Computed values

formula; symmetry; case; method; remark; result
aqueous cleavage of the Ge-Ge bond of Ge(GeH3)(OH)2-GeH3 (a cluster model of germanium) by two HF; -; with 3 extra water molecules treated explicitly, 1 mol L⁻¹ preassembled etchant, via an associative pathway; PBE0-D3(BJ)/SMD//B3LYP-D4; "this method missed its lab check; in ωB97M-V/SMD it lies below a neighboring minimum, so is no barrier from that side"; relative Gibbs free energy of TS1 (Ge-F bond forming and 2 H transfers, 25 °C, separated reactants set to zero) 48.4 kJ mol⁻¹
amorphous In-Ga-Zn-O (In:Ga:Zn = 3:1:1); -; "Ga atom (with a share of the trapped electrons; neighbours O at 1.92, 1.94 and 2.04 Å; nearest metal In at 2.76 Å; 1.43 Å from the defect) at an O vacancy holding one H (charge -1; as H on metal; the missing O was bonded to 3 In and 1 Ga; nearest metals Ga at 1.4 Å, In at 2.0 Å, In at 2.5 Å, In at 3.6 Å and Ga at 3.9 Å)"; HSE06 on r²SCAN geometries; "such values missed their lab check; a learned potential made the glass; metals trap two of the electrons, and in HSE06 such forms are almost never as stable as charge +1; the sign means little, as η is near 1"; "nuclear quadrupole coupling constant C_Q of ⁷¹Ga 24.5 MHz; quadrupolar asymmetry parameter η_Q 0.88"
AlN; -; point defect Pd_Al, lowest-energy configuration for each charge state; hybrid DFT (HSE06); not checked against measurements; "trap level E_t − E_v (+/0) 1.15 eV; shift per unit pressure of the (+1/0) defect level measured from the valence band edge, E_T − E_V 11 meV/GPa; pressure coefficient of the energy separation from the (+1/0) level up to the CBM 32 meV/GPa"
amorphous Ga2O3; -; Ga atom (bonded to 5 O at 1.90 to 2.11 Å), defect-free, quenched sample 4; r²SCAN with semicore states; "such values missed their lab check; a learned potential made the glass; the sign means little, as η is near 1"; nuclear quadrupole coupling constant C_Q of ⁷¹Ga 20.9 MHz
the gas-phase dissociative ionization e⁻ + Ti(OMe) → Ti + OCH3⁺ (rearranged) + 2 e⁻; -; -; ωB97M-V//ωB97X-D3(BJ); "not checked against measurements; a ground state's spin is unsure"; thermochemical threshold at 0 K 10.97 eV
Al₃Sc (amorphous); -; rapidly cooled from the liquid state; DFT-PBEsol; a learned potential made the glass; "closest Sc···Sc contact 2.98 angstrom; smallest distance between scandium and aluminum atoms 2.65 angstrom; closest Al···Al contact 2.50 angstrom"
aqueous [Al(C6H4NO2)(H2O)4]²⁺; -; "octahedral, singlet, ligand bound by 1 carboxyl O and 1 ring N; ligand, in any protonation state: picolinate"; B3LYP-D4/C-PCM with 12 explicit outer waters; -; "avg. d(Al–O_carboxyl) 1.899 angstrom; average distance between Al and the coordinating ring N of the ligand 2.033 angstrom; average Al–OH₂ bond length 1.898 angstrom; H-bond count with outer waters (solute as donor) 8; number of H-bonds accepted by the solute from the outer waters 2"
gas-phase reaction P(NHtBu)3 → P(NHtBu)2 + NHtBu; -; -; a collision-limit estimate on ωB97M(2)//PBE0-D3(BJ); not checked against measurements; "upper-bound log10 k(p→∞) at 200 °C, with k in s⁻¹ -13.6; upper-bound log10 k(p→∞) at 300 °C, with k in s⁻¹ -7.4; upper-bound log10 k(p→∞) at 400 °C, with k in s⁻¹ -3.1"
otherwise clean GaN(10-10); -; "reaction Al(CH3)2* → AlCH3* + CH3* (decomposition of an adsorbed fragment; the group's CH3 moves to a surface Ga atom that is three or more bonds from its site, and its Al atom bonds to a surface N atom that is two bonds from its site) at two bonded surface atoms (Ga-H and N-Al(CH3)2), 1.32 nm² cell"; r²SCAN+rVV10; -; change in zero-point energy on reaction 0.01 eV
bimolecular gas-phase abstraction step H + Zn(CH₃)₂ → Zn(CH₂)(CH₃) + H₂; -; -; r²SCAN-D4//ωB97X-D3(BJ); -; Δ_rH(298 K) -27.7 kJ mol⁻¹
first-order saddle point along the gas-phase silylation pathway from Al(CH₃)₃ + SiH₂Cl₂ to Al(SiHCl₂)(CH₃)₂ + CH₄; -; singlet reaction channel; ωB97X-D3(BJ); -; "imaginary frequency magnitude 1333 cm^-1; Al–H bond length (additional bond between the reactants) 1.66 angstrom; Mayer bond order (MBO) of the additional Al–H bond linking the reactants 0.27; Hirshfeld group charge Q of the atoms originating from the first reactant 0.07 e"
AlNi; Pm3̄m; point defect Mn_Ni; DFT-PBEsol; "not checked against measurements; it's magnetic in only some functionals"; "E_f − E_f,min for Mn sites, Ni-rich limit bounded by zero native defect formation energy 1.12 eV; E_f − E_f,min for Mn sites, Al-rich limit bounded by zero native defect formation energy 0.00 eV; relative formation energy of Mn (most stable site = 0) at chemical potentials midway between the two limits 0.12 eV"
otherwise clean GaAs(001)-c(4×4)α; -; "reaction C2H5* → H* + C2H4(g) (β-hydride elimination; the group's β H atom goes to a surface Ga atom that is two bonds from its site) at the two atoms of one dimer (Ga-C2H5 and bare As), middle dimer of the dimer group, 1.28 nm² slab cell"; r²SCAN+rVV10; -; "d(H–Ga) at the TS (bond formed) 1.62 angstrom; transition-state interatomic distance of the C–H bond broken in the reaction 1.91 angstrom; R(Ga-C) in the transition-state geometry, shorter of the two bonds broken 2.27 angstrom; TS bond length of the longer of the two Ga–C bonds that are cleaved 3.17 angstrom; lower bound on the imaginary frequency of the transition state 441 cm^-1"
Al₃Ti; I4/mmm; Ta impurity, chemical-potential range limited by precipitation of the pure elements or by vacancies forming spontaneously, without other compounds as competing phases; PBEsol on r²SCAN geometries; "the same calculation in r2SCAN missed its lab check; this route is in doubt"; "Ti-rich equilibrium activation enthalpy of diffusion via V_Al, with its most stable site as the zero of energy 2.98 eV; equilibrium E_a for Al-vacancy-assisted diffusion from the ground-state site, Al-rich 5.61 eV"
a-In-Ga-O (cation ratio In:Ga = 3:1); -; O atom (bonded to 3 In and 1 Ga at 1.96 to 2.33 Å), defect-free, melt-quenched sample 2; r²SCAN with semicore states; "such values missed their lab check; a learned potential made the glass"; C_Q (e²qQ/h) of ¹⁷O 2.74 MHz
amorphous HfO₂ surface bearing 6.7 OH groups per nm²; -; "HfCl4 adsorbed on a full inhibitor layer of butylamine (bound by BuNH2 + OH* → C4H10N* + H2O; 4.2 per nm²), less one molecule per cell,, 1.19 nm² surface unit cell"; transition-state theory on HSE06-D3(BJ)//r²SCAN+rVV10; "not checked against measurements; one patch of a glass that a learned potential made; with estimated vibrations"; "Arrhenius activation energy E_a,des for desorption of the intact molecule, T = 250 °C 2.19 eV; 150 °C rate constant for desorption as the intact molecule, as log10(k/s⁻¹) -9.0; 250 °C rate constant for desorption as the intact molecule, as log10(k/s⁻¹) -4.0; 350 °C rate constant for desorption as the intact molecule, as log10(k/s⁻¹) -0.6"